{"formula": "In-Ga-Zn oxide (amorphous, 3:1:2 metal atomic ratio)", "case": "O atom (bonded to 1 In and 4 Zn at 2.04 to 2.45 Å), undefected host, quenched structure no. 4", "xc": "r2SCAN with semicore states", "remark": "such values missed their lab check; a learned potential made the glass", "nuclear quadrupole coupling constant C_Q of ¹⁷O [MHz]": -1.72}
{"formula": "amorphous InGaZnO4 of low density (5.24 g/cm³)", "case": "O atom (bonded to 2 In and 1 Ga; 2.79 Å from the defect) at an O vacancy holding one H (charge -1; as H on metal; the missing O was bonded to 2 Ga and 1 Zn; nearest metals Zn at 1.5 Å, Ga at 1.7 Å, Ga at 2.1 Å, In at 3.3 Å and In at 3.8 Å)", "xc": "r²SCAN", "remark": "such values missed their lab check; a learned potential made the glass; metals trap two of the electrons, and in HSE06 such forms are almost never as stable as charge +1", "nuclear quadrupole coupling constant C_Q of ¹⁷O [MHz]": 3.62, "η_Q": 0.89}
{"formula": "amorphous Ga2O3", "case": "O atom (bonded to 4 Ga; 3.31 Å from the defect) at an O vacancy holding one H (charge +1; as H on metal; the missing O was bonded to 3 Ga; nearest metals Ga at 1.8 Å, Ga at 1.9 Å, Ga at 2.4 Å, Ga at 3.3 Å and Ga at 3.6 Å)", "xc": "LAK on r2SCAN geometries", "remark": "such values missed their lab check; a learned potential made the glass; the sign means little, as η is near 1", "nuclear quadrupole coupling constant C_Q of ¹⁷O [MHz]": 2.53}
{"formula": "amorphous ternary oxide containing indium and zinc in a mole ratio of 1 to 1", "case": "O atom (neighbours Zn at 1.92 Å (which has 4 O), Zn at 2.02 Å (4 O), In at 2.13 Å (6 O), Zn at 2.45 Å (5 O); 2.28 Å from the defect) at an O vacancy (charge 0; the missing O was bonded to 1 In and 3 Zn; nearest metals In at 1.5 Å, Zn at 1.7 Å, Zn at 2.4 Å, Zn at 2.4 Å and In at 3.4 Å)", "xc": "r²SCAN", "remark": "such values missed their lab check; a learned potential made the glass; the sign means little, as η is near 1", "nuclear quadrupole coupling constant C_Q of ¹⁷O [MHz]": 2.69, "η_Q": 0.99}
{"formula": "In-Ga-Zn oxide (amorphous, 1:3:2 metal atomic ratio)", "case": "O atom (neighbours Ga at 1.80 Å (which has 4 O), Zn at 1.99 Å (4 O), In at 2.06 Å (4 O); 2.81 Å from the defect) at interstitial H (charge -1; as H on metal; nearest metals In at 1.8 Å, Ga at 2.7 Å, Ga at 2.7 Å, Zn at 2.8 Å and Zn at 2.9 Å)", "xc": "HSE06 on r2SCAN geometries", "remark": "such values missed their lab check; a learned potential made the glass; usually not the lowest form at this charge", "nuclear quadrupole coupling constant C_Q of ¹⁷O [MHz]": 4.41, "η_Q": 0.52}
{"formula": "In-Ga-Zn oxide (amorphous, 3:1:1 metal atomic ratio)", "case": "O atom (bonded to 2 In, 1 Ga and 1 Zn; 3.28 Å from the defect) at interstitial H (charge -1; as H on metal; nearest metals Zn at 1.7 Å, In at 1.9 Å, In at 3.0 Å, In at 3.3 Å and Ga at 3.4 Å)", "xc": "r²SCAN", "remark": "such values missed their lab check; a learned potential made the glass; usually not the lowest form at this charge", "nuclear quadrupole coupling constant C_Q of ¹⁷O [MHz]": -2.20, "η_Q": 0.58}
{"formula": "amorphous In-Ga-Zn oxide (In:Ga:Zn = 10:1:1)", "case": "O atom (neighbours Zn at 1.94 Å (which has 4 O), In at 2.05 Å (5 O), In at 2.12 Å (6 O); 3.88 Å from the defect) at an O vacancy holding one H (charge -1; as H on metal; the missing O was bonded to 4 In; nearest metals In at 2.2 Å, In at 2.2 Å, In at 2.2 Å, In at 2.3 Å and In at 3.6 Å)", "xc": "LAK on r2SCAN geometries", "remark": "such values missed their lab check; a learned potential made the glass; it may ionize in a larger cell; metals trap two of the electrons, and in HSE06 such forms are almost never as stable as charge +1; the sign means little, as η is near 1", "nuclear quadrupole coupling constant C_Q of ¹⁷O [MHz]": -2.16, "η_Q": 0.82}
{"formula": "In2O3 (amorphous)", "case": "O atom (bonded to 4 In at 2.06 to 2.18 Å), undefected host, quenched structure no. 2", "xc": "LAK on r2SCAN geometries", "remark": "such values missed their lab check; a learned potential made the glass", "nuclear quadrupole coupling constant C_Q of ¹⁷O [MHz]": 1.48}
{"formula": "amorphous ternary oxide containing indium and gallium in a mole ratio of 1 to 1", "case": "O atom (bonded to 1 In and 2 Ga; 3.42 Å from the defect) (the lower in coupling of 2 such) at interstitial H (charge +1; as a hydroxyl; nearest metals In at 2.6 Å, In at 2.7 Å, In at 2.7 Å, In at 3.0 Å and Ga at 3.0 Å)", "xc": "HSE06 on r2SCAN geometries", "remark": "such values missed their lab check; a learned potential made the glass; includes a lasting rearrangement of the glass", "nuclear quadrupole coupling constant C_Q of ¹⁷O [MHz]": 4.65}
{"formula": "In-Ga-Zn oxide (amorphous, 1:4:1 metal atomic ratio)", "case": "O atom (bonded to 1 In, 2 Ga and 1 Zn at 1.88 to 2.41 Å), undefected host, quenched structure no. 1", "xc": "LAK on r2SCAN geometries", "remark": "such values missed their lab check; a learned potential made the glass", "nuclear quadrupole coupling constant C_Q of ¹⁷O [MHz]": -3.39}
{"formula": "In-Ga-Zn oxide (amorphous, 2:2:1 metal atomic ratio)", "case": "O atom (bonded to 2 In and 1 Zn; 2.87 Å from the defect) at interstitial H (charge -1; as H on metal; nearest metals Ga at 1.6 Å, In at 2.7 Å, Zn at 2.8 Å, In at 3.1 Å and Ga at 3.5 Å)", "xc": "LAK on r2SCAN geometries", "remark": "such values missed their lab check; a learned potential made the glass; usually not the lowest form at this charge; includes a lasting rearrangement of the glass", "nuclear quadrupole coupling constant C_Q of ¹⁷O [MHz]": 5.32}
{"formula": "amorphous ternary oxide containing indium and zinc in a mole ratio of 1 to 3", "case": "O atom (bonded to 1 In and 3 Zn; 2.91 Å from the defect) at an O vacancy holding two H (charge 0; as two H on metals; the missing O was bonded to 2 In and 2 Zn; nearest metals Zn at 1.9 Å, Zn at 2.3 Å, In at 2.4 Å, In at 2.6 Å and Zn at 2.7 Å)", "xc": "LAK on r2SCAN geometries", "remark": "such values missed their lab check; a learned potential made the glass; includes a lasting rearrangement of the glass; the sign means little, as η is near 1", "nuclear quadrupole coupling constant C_Q of ¹⁷O [MHz]": 1.90}
{"formula": "In-Ga-Zn oxide (amorphous, 2:1:2 metal atomic ratio)", "case": "O atom (bonded to 3 In at 2.03 to 2.36 Å), undefected host, quenched structure no. 4", "xc": "HSE06 on r2SCAN geometries", "remark": "such values missed their lab check; a learned potential made the glass", "nuclear quadrupole coupling constant C_Q of ¹⁷O [MHz]": 5.32}
{"formula": "In-Ga-Zn oxide (amorphous, 3:2:1 metal atomic ratio)", "case": "O atom (bonded to 2 In and 1 Ga at 1.81 to 2.15 Å) (the higher in coupling of 2 such), undefected host, quenched structure no. 1", "xc": "HSE06 on r2SCAN geometries", "remark": "such values missed their lab check; a learned potential made the glass", "nuclear quadrupole coupling constant C_Q of ¹⁷O [MHz]": 5.06}
{"formula": "amorphous ternary oxide containing indium and gallium in a mole ratio of 1 to 2", "case": "O atom (bonded to 1 In and 2 Ga; to 2 In and 2 Ga without the defect; 3.05 Å from the defect) at an O vacancy holding one H (charge +1; as H on metal; the missing O was bonded to 4 In; nearest metals In at 2.1 Å, In at 2.2 Å, In at 2.3 Å, Ga at 3.3 Å and In at 3.6 Å)", "xc": "LAK on r2SCAN geometries", "remark": "such values missed their lab check; a learned potential made the glass", "nuclear quadrupole coupling constant C_Q of ¹⁷O [MHz]": 3.14}
{"formula": "In-Ga-Zn oxide (amorphous, 4:2:3 metal atomic ratio)", "case": "O atom (bonded to 2 Ga and 1 Zn; 3.68 Å from the defect) at an O vacancy holding two H (charge 0; as two H on metals; the missing O was bonded to 4 In; nearest metals In at 2.1 Å, In at 2.2 Å, In at 2.6 Å, In at 2.6 Å and In at 3.3 Å)", "xc": "r²SCAN", "remark": "such values missed their lab check; a learned potential made the glass", "nuclear quadrupole coupling constant C_Q of ¹⁷O [MHz]": 5.83, "η_Q": 0.10}